Relaxed structures from a DFT study of Ni on Si's site at the C core of the 90° Shockley partial in SiC (F-43m)

They can include metastable forms and reference structures, such as a clean host or a free molecule. Learned potentials proposed many of the starting structures, and made any amorphous part.

The defect in the dipole's cell (C288NiSi287, net moment 2 μB), relaxed in r2SCAN:
576
Lattice="15.0888 -15.1411 0.0158 16.9147 15.1411 -0.0209 0 0 12.3218" pbc="T T T"
C 8.446 -7.872 0.013
Si 15.61 -7.253 0.006
C 15.645 -5.363 0.006
C 20.923 -5.391 0.006
Si 22.695 -4.799 0.02
Si 6.6 -4.693 0.009
Si 17.432 -4.736 0.005
C 22.743 -2.921 0.019
C 27.83 -2.904 0.013
C 6.523 -2.802 0.005
C 12.196 -2.82 0.001
C 17.539 -2.847 0.003
Si 2.871 -2.196 0.01
Si 14.036 -2.195 0.004
C 2.611 -0.309 0.032
C 14.299 -0.312 0.006
Si 0.806 0.322 0.004
Si 16.101 0.323 -0.004
Si 6.049 0.36 0.016
C 16.284 2.212 0.001
C 27.277 2.178 -0.005
Si 18.088 2.84 -0.001
Si 12.826 2.9 0.001
C 18.158 4.732 0.002
C 23.558 4.689 0.018
C 12.868 4.767 0.007
Si 19.957 5.35 0.006
Si 25.358 5.342 0
Si 14.631 5.379 0.004
C 9.339 7.241 -0.002
C 14.635 7.258 0.007
C 19.969 7.25 0.002
Si 11.101 7.855 0.021
Si 16.4 7.888 0
Si 21.758 7.887 0.005
C 11.074 9.721 0.049
C 16.36 9.776 -0.004
C 21.73 9.79 -0.005
Si 12.819 10.362 0.008
Si 18.125 10.409 -0.008
C 18.026 12.298 -0.015
Si 14.459 12.913 -0.015
Si 10.916 0.502 0.139
Si 23.572 2.753 0.063
Si 24.493 -2.313 0.165
C 25.072 -0.471 0.539
Si 8.815 0.504 1.166
C 26.525 -0.475 1.307
C 9.41 -2.729 1.448
C 13.053 -12.93 1.543
Si 14.815 -12.294 1.548
C 14.74 -10.405 1.547
C 20.031 -10.37 1.53
Si 11.142 -9.787 1.548
Si 16.507 -9.773 1.547
C 11.137 -7.874 1.545
C 16.49 -7.887 1.545
C 21.775 -7.887 1.539
Si 18.26 -7.256 1.545
Si 12.934 -7.247 1.547
C 18.288 -5.377 1.545
C 7.55 -5.294 1.546
C 12.969 -5.347 1.547
Si 20.061 -4.767 1.547
Si 9.368 -4.657 1.507
Si 14.773 -4.727 1.547
C 20.139 -2.89 1.542
C 14.881 -2.835 1.549
Si 16.699 -2.204 1.542
Si 11.339 -2.148 1.527
C 22.198 -0.456 1.501
C 16.947 -0.319 1.531
Si 18.779 0.306 1.505
Si 30.165 0.317 1.511
C 3.26 2.227 1.532
C 13.651 2.222 1.542
C 18.973 2.195 1.531
C 8.45 2.318 1.466
Si 20.814 2.791 1.534
Si 26.289 2.765 1.54
Si 4.983 2.901 1.516
Si 10.202 2.947 1.525
Si 15.43 2.851 1.542
C 15.498 4.738 1.543
C 20.856 4.701 1.542
C 26.265 4.696 1.533
C 10.221 4.795 1.539
Si 6.697 5.398 1.508
Si 11.989 5.383 1.545
Si 17.278 5.367 1.541
C 17.291 7.259 1.541
C 22.671 7.251 1.546
Si 13.745 7.876 1.547
Si 19.072 7.889 1.54
C 13.708 9.755 1.549
C 19.039 9.786 1.535
Si 15.458 10.397 1.536
Si 20.82 10.43 1.534
C 15.362 12.284 1.524
Si 17.103 12.931 1.523
C 16.879 14.822 1.518
Si 23.544 -7.297 1.552
Si 7.547 -7.228 1.556
C 23.536 -5.449 1.561
Si 25.278 -4.829 1.624
C 3.821 -2.814 1.554
Si 21.915 -2.305 1.556
Si 26.937 -2.318 1.558
Si 5.608 -2.144 1.567
C 5.334 -0.258 1.613
C 11.76 -0.297 1.59
Si 3.478 0.342 1.563
Si 13.504 0.33 1.561
C 24.465 2.171 1.618
Si 22.664 5.323 1.562
C 11.987 7.247 1.557
C 25.236 -2.976 1.712
Ni 24.022 0.217 1.945
C 9.094 -0.276 2.894
Si 8.601 -2.102 3.021
C 29.263 -0.331 3.009
Si 21.393 0.244 3.016
Si 27.388 0.281 2.968
Si 7.579 2.945 3.015
C 7.58 4.799 3.043
C 15.714 -12.927 3.087
Si 17.465 -12.288 3.092
C 12.055 -10.416 3.086
C 17.395 -10.405 3.086
Si 13.837 -9.78 3.086
Si 19.15 -9.765 3.081
C 8.445 -7.879 3.094
C 13.825 -7.885 3.085
C 19.13 -7.894 3.084
Si 15.608 -7.256 3.085
Si 20.893 -7.281 3.082
Si 10.239 -7.226 3.082
C 15.645 -5.366 3.085
C 20.898 -5.426 3.088
C 10.258 -5.298 3.07
Si 22.663 -4.856 3.098
Si 12.082 -4.701 3.087
Si 17.43 -4.739 3.084
Si 6.652 -4.636 3.092
C 22.658 -3.034 3.1
C 17.534 -2.851 3.082
C 27.834 -2.893 3.098
C 12.166 -2.802 3.097
C 6.644 -2.668 3.091
Si 2.863 -2.199 3.087
Si 14.026 -2.189 3.091
Si 19.326 -2.231 3.078
C 2.619 -0.308 3.086
C 14.301 -0.306 3.113
C 19.57 -0.344 3.059
Si 0.819 0.323 3.069
Si 10.867 0.348 3.092
Si 16.111 0.323 3.087
C 21.683 2.137 3.094
C 11.017 2.238 3.061
C 16.291 2.212 3.079
C 27.25 2.173 3.057
C 5.823 2.349 3.068
Si 18.095 2.838 3.073
Si 29.037 2.825 3.058
Si 12.792 2.856 3.077
C 12.847 4.737 3.084
C 18.164 4.733 3.078
C 23.558 4.671 3.119
Si 25.358 5.332 3.08
Si 9.343 5.398 3.074
Si 14.62 5.364 3.083
Si 19.963 5.352 3.08
C 14.628 7.247 3.085
C 9.337 7.251 3.084
C 19.979 7.261 3.078
Si 11.103 7.852 3.101
Si 16.396 7.883 3.08
Si 21.774 7.903 3.082
C 11.082 9.708 3.126
C 16.356 9.771 3.076
C 21.762 9.828 3.074
Si 12.819 10.364 3.092
Si 18.122 10.406 3.072
C 18.021 12.295 3.063
Si 14.455 12.921 3.053
Si 6.013 0.499 3.215
Si 23.564 2.719 3.157
Si 24.321 -2.33 3.264
C 23.748 -0.565 3.925
Si 8.107 0.509 4.251
C 22.278 -0.521 4.47
C 26.713 -0.377 4.545
C 13.039 -12.936 4.62
Si 14.809 -12.3 4.626
C 14.735 -10.409 4.628
C 20.03 -10.367 4.631
Si 11.152 -9.778 4.627
Si 16.504 -9.776 4.627
C 11.141 -7.87 4.621
C 16.487 -7.89 4.626
C 21.777 -7.885 4.623
Si 18.257 -7.26 4.624
Si 23.546 -7.288 4.64
Si 7.545 -7.231 4.633
Si 12.936 -7.246 4.624
C 12.972 -5.35 4.622
C 18.282 -5.382 4.626
C 23.541 -5.434 4.648
C 7.549 -5.299 4.631
Si 20.054 -4.778 4.626
Si 9.364 -4.661 4.622
Si 14.775 -4.729 4.625
C 20.12 -2.906 4.628
C 3.804 -2.833 4.622
C 14.885 -2.84 4.625
C 9.402 -2.732 4.619
Si 21.883 -2.353 4.625
Si 26.948 -2.268 4.63
Si 16.699 -2.206 4.622
Si 5.572 -2.146 4.627
C 16.946 -0.32 4.621
Si 3.416 0.333 4.645
Si 13.44 0.341 4.648
Si 18.753 0.31 4.602
Si 30.147 0.312 4.568
C 3.254 2.227 4.621
C 13.639 2.223 4.622
C 18.958 2.2 4.616
C 8.44 2.319 4.55
Si 15.427 2.847 4.618
Si 20.789 2.809 4.615
Si 26.341 2.811 4.63
Si 4.979 2.906 4.62
Si 10.196 2.901 4.599
C 15.495 4.736 4.622
C 20.846 4.712 4.623
C 26.282 4.714 4.618
C 10.216 4.767 4.61
Si 22.654 5.332 4.639
Si 6.699 5.396 4.595
Si 11.984 5.372 4.626
Si 17.278 5.363 4.619
C 11.984 7.24 4.637
C 17.29 7.255 4.619
C 22.667 7.255 4.625
Si 13.745 7.87 4.626
Si 19.071 7.884 4.618
C 13.71 9.746 4.625
C 19.035 9.779 4.612
Si 15.458 10.398 4.614
Si 20.814 10.42 4.612
C 15.362 12.288 4.599
Si 17.104 12.932 4.6
C 16.883 14.824 4.582
Si 25.292 -4.822 4.681
C 25.266 -2.965 4.734
Si 11.296 -2.152 4.652
C 5.161 -0.284 4.681
C 11.578 -0.268 4.695
C 24.562 2.139 4.738
Si 24.981 0.268 4.996
C 7.824 -0.284 5.962
C 10.272 -5.325 6.15
Si 8.318 -2.137 6.093
C 19.623 -0.342 6.115
C 29.355 -0.338 6.123
Si 21.488 0.252 6.073
Si 27.563 0.265 6.08
C 21.69 2.152 6.141
C 5.874 2.254 6.144
Si 7.589 2.932 6.102
C 7.58 4.787 6.129
Si 9.345 5.385 6.149
C 18.025 12.298 6.144
Si 14.464 12.909 6.141
C 15.709 -12.927 6.169
Si 17.458 -12.287 6.171
C 12.055 -10.412 6.169
C 17.395 -10.399 6.168
Si 13.838 -9.777 6.169
Si 19.148 -9.746 6.163
C 8.443 -7.879 6.175
C 13.823 -7.882 6.167
C 19.136 -7.873 6.164
Si 15.608 -7.255 6.167
Si 20.906 -7.26 6.163
Si 10.241 -7.238 6.162
C 15.643 -5.364 6.167
C 20.925 -5.387 6.169
Si 22.698 -4.792 6.187
Si 6.599 -4.694 6.17
Si 12.09 -4.713 6.162
Si 17.429 -4.737 6.166
C 22.749 -2.907 6.191
C 27.838 -2.913 6.166
C 6.522 -2.803 6.166
C 12.195 -2.822 6.162
C 17.533 -2.848 6.166
Si 2.871 -2.197 6.17
Si 14.034 -2.196 6.164
Si 19.329 -2.225 6.16
C 2.611 -0.309 6.192
C 14.298 -0.313 6.165
Si 0.807 0.321 6.163
Si 16.098 0.322 6.153
Si 6.049 0.36 6.177
C 16.283 2.211 6.16
C 27.268 2.159 6.161
C 11.074 2.347 6.154
Si 18.087 2.84 6.155
Si 23.542 2.756 6.221
Si 29.044 2.832 6.151
Si 12.827 2.9 6.162
C 18.157 4.731 6.161
C 23.551 4.682 6.184
C 12.868 4.767 6.167
Si 25.353 5.333 6.161
Si 14.631 5.379 6.164
Si 19.955 5.35 6.162
C 9.339 7.239 6.159
C 14.635 7.257 6.166
C 19.968 7.25 6.161
Si 11.101 7.854 6.18
Si 16.4 7.888 6.16
Si 21.757 7.886 6.163
C 11.076 9.719 6.206
C 16.36 9.776 6.156
C 21.73 9.789 6.155
Si 12.822 10.358 6.165
Si 18.125 10.408 6.152
Si 24.518 -2.316 6.331
Si 10.917 0.501 6.3
C 25.07 -0.495 6.793
Si 8.815 0.504 7.327
C 26.595 -0.491 7.484
C 9.41 -2.73 7.609
C 8.45 2.317 7.627
C 13.053 -12.934 7.704
Si 14.815 -12.295 7.709
C 14.739 -10.406 7.708
C 20.031 -10.37 7.691
Si 11.133 -9.8 7.71
Si 16.507 -9.772 7.708
C 11.131 -7.883 7.706
C 16.491 -7.886 7.706
C 21.776 -7.886 7.7
Si 12.93 -7.252 7.708
Si 18.261 -7.253 7.705
Si 23.546 -7.297 7.712
Si 7.545 -7.228 7.717
C 12.966 -5.351 7.708
C 18.291 -5.372 7.706
C 23.541 -5.45 7.722
C 7.549 -5.295 7.706
Si 20.065 -4.758 7.708
Si 9.367 -4.658 7.668
Si 14.771 -4.729 7.708
C 20.146 -2.873 7.704
C 3.821 -2.814 7.715
C 14.877 -2.836 7.711
Si 21.92 -2.277 7.719
Si 26.962 -2.329 7.717
Si 16.694 -2.205 7.704
Si 5.607 -2.145 7.728
Si 11.339 -2.149 7.688
C 22.168 -0.387 7.661
C 16.935 -0.319 7.693
Si 3.477 0.342 7.724
Si 13.505 0.33 7.722
Si 18.758 0.309 7.668
Si 30.171 0.314 7.67
C 3.26 2.227 7.693
C 13.651 2.222 7.703
C 18.964 2.197 7.693
Si 26.269 2.732 7.708
Si 20.798 2.803 7.697
Si 4.983 2.901 7.677
Si 10.202 2.946 7.686
Si 15.43 2.85 7.703
C 15.498 4.738 7.704
C 20.85 4.708 7.703
C 26.245 4.67 7.696
C 10.221 4.794 7.7
Si 22.656 5.331 7.723
Si 6.698 5.398 7.669
Si 11.99 5.382 7.706
Si 17.279 5.367 7.702
C 11.987 7.246 7.717
C 17.291 7.259 7.702
C 22.668 7.254 7.706
Si 13.746 7.875 7.708
Si 19.072 7.888 7.7
C 13.709 9.752 7.709
C 19.039 9.786 7.696
Si 15.459 10.396 7.697
Si 20.819 10.43 7.694
C 15.365 12.282 7.684
Si 17.105 12.93 7.683
C 16.883 14.821 7.678
Si 25.288 -4.837 7.786
C 5.333 -0.258 7.774
C 11.76 -0.297 7.751
C 24.383 2.112 7.811
C 25.26 -2.994 7.874
Si 23.914 0.237 8.034
C 9.094 -0.276 9.054
Si 27.406 0.271 9.118
C 15.715 -12.927 9.248
C 12.053 -10.418 9.246
C 17.396 -10.404 9.247
Si 13.836 -9.78 9.247
Si 19.15 -9.763 9.242
C 13.825 -7.885 9.246
C 19.132 -7.891 9.244
Si 15.609 -7.256 9.246
Si 20.895 -7.278 9.242
Si 10.238 -7.226 9.243
C 15.645 -5.366 9.246
C 20.902 -5.421 9.247
C 10.257 -5.299 9.231
Si 12.081 -4.701 9.248
Si 17.431 -4.736 9.246
C 17.534 -2.849 9.244
Si 2.863 -2.199 9.249
Si 19.324 -2.226 9.242
Si 8.601 -2.102 9.182
C 2.619 -0.308 9.248
C 19.55 -0.338 9.224
C 29.277 -0.334 9.171
Si 0.817 0.322 9.231
Si 21.344 0.266 9.191
C 11.018 2.238 9.222
C 16.29 2.212 9.243
C 27.248 2.169 9.218
C 5.823 2.349 9.229
Si 18.093 2.839 9.239
Si 29.036 2.824 9.217
Si 7.579 2.945 9.175
Si 12.793 2.856 9.238
C 12.848 4.738 9.245
C 18.163 4.734 9.241
C 7.581 4.799 9.204
Si 25.354 5.334 9.243
Si 9.344 5.397 9.235
Si 14.62 5.364 9.244
Si 19.961 5.355 9.245
C 9.338 7.249 9.244
C 14.627 7.247 9.247
C 19.978 7.262 9.241
Si 16.396 7.883 9.242
Si 21.772 7.906 9.243
C 16.356 9.771 9.238
C 21.761 9.83 9.234
Si 18.121 10.406 9.234
C 18.02 12.295 9.225
Si 14.46 12.918 9.217
Si 17.465 -12.288 9.252
C 8.443 -7.879 9.254
Si 22.667 -4.85 9.254
Si 6.651 -4.635 9.252
C 22.674 -3.024 9.252
C 27.843 -2.901 9.265
C 12.165 -2.803 9.258
C 6.644 -2.668 9.251
Si 14.025 -2.189 9.254
C 14.3 -0.306 9.276
Si 10.867 0.348 9.253
Si 16.109 0.324 9.253
C 21.664 2.155 9.259
Si 23.535 2.767 9.337
C 23.548 4.688 9.283
Si 11.105 7.848 9.264
C 11.087 9.702 9.291
Si 12.823 10.36 9.256
Si 24.353 -2.347 9.423
Si 6.013 0.499 9.376
C 23.842 -0.514 9.883
Si 8.107 0.509 10.412
C 22.314 -0.509 10.57
C 26.732 -0.371 10.701
Si 30.145 0.313 10.734
C 8.44 2.319 10.711
C 16.881 14.825 10.747
C 13.041 -12.935 10.779
Si 14.81 -12.299 10.786
C 14.736 -10.408 10.788
C 20.03 -10.367 10.791
Si 11.154 -9.773 10.787
Si 16.505 -9.775 10.787
C 11.143 -7.867 10.782
C 16.489 -7.888 10.787
C 21.778 -7.885 10.782
Si 18.259 -7.258 10.784
Si 23.546 -7.288 10.798
Si 7.545 -7.227 10.795
Si 12.938 -7.244 10.785
C 18.286 -5.379 10.786
C 23.543 -5.435 10.805
C 7.549 -5.297 10.792
C 12.973 -5.349 10.783
Si 20.059 -4.772 10.785
Si 25.295 -4.823 10.845
Si 9.365 -4.659 10.783
Si 14.776 -4.728 10.786
C 20.133 -2.898 10.783
C 3.804 -2.832 10.783
C 14.887 -2.839 10.787
C 9.402 -2.732 10.78
Si 21.903 -2.337 10.773
Si 26.951 -2.265 10.792
Si 11.296 -2.151 10.813
Si 16.7 -2.205 10.785
Si 5.572 -2.145 10.788
C 5.16 -0.283 10.842
C 16.948 -0.319 10.788
Si 3.416 0.333 10.807
Si 13.44 0.342 10.811
Si 18.756 0.312 10.775
C 3.253 2.227 10.782
C 13.639 2.224 10.784
C 18.959 2.202 10.784
Si 15.427 2.847 10.781
Si 20.789 2.811 10.791
Si 26.346 2.821 10.788
Si 4.979 2.907 10.78
Si 10.196 2.901 10.76
C 15.495 4.736 10.784
C 20.846 4.715 10.79
C 26.285 4.722 10.777
C 10.217 4.767 10.771
Si 22.652 5.344 10.806
Si 6.699 5.396 10.755
Si 11.984 5.372 10.788
Si 17.278 5.364 10.782
C 11.985 7.239 10.801
C 17.29 7.255 10.781
C 22.666 7.262 10.788
Si 13.745 7.87 10.79
Si 19.071 7.884 10.781
C 13.71 9.747 10.792
C 19.035 9.779 10.774
Si 15.458 10.398 10.778
Si 20.813 10.421 10.773
C 15.361 12.289 10.766
Si 17.104 12.932 10.764
C 25.269 -2.968 10.9
C 11.578 -0.267 10.857
C 24.566 2.156 10.878
Si 24.983 0.288 11.076
C 7.825 -0.284 12.122
Si 21.566 0.241 12.232
Si 27.547 0.288 12.239
C 15.708 -12.927 12.33
Si 17.458 -12.287 12.332
C 12.06 -10.406 12.328
C 17.395 -10.4 12.329
Si 13.841 -9.774 12.329
Si 19.148 -9.747 12.324
C 13.826 -7.879 12.327
C 19.136 -7.874 12.325
Si 20.905 -7.262 12.323
Si 10.244 -7.233 12.323
C 10.273 -5.322 12.31
Si 12.092 -4.711 12.323
Si 19.34 -2.226 12.319
Si 8.318 -2.137 12.254
C 19.654 -0.345 12.275
C 29.34 -0.333 12.292
C 21.716 2.144 12.306
C 5.874 2.254 12.305
C 11.073 2.347 12.315
Si 29.05 2.84 12.309
Si 7.589 2.932 12.263
C 7.579 4.787 12.289
Si 9.345 5.386 12.31
